Formula  Space group  System  Method  Density of states within about 0.4 eV of the Fermi energy [states/eV per atom]
orthorhombic Ta3B4 (tantalum boride)  Immm  Nb replacing Ta (Nb_{Ta}) (12-fold site), site fraction 1/15  r²SCAN+D3(BJ)  0.257